Computed values

SnS2 (tin disulfide) (space group P2_1/c)
functional: r²SCAN+D3(BJ)
mean bond length between the Sn site and its 4 nearest neighbours: 2.415 Å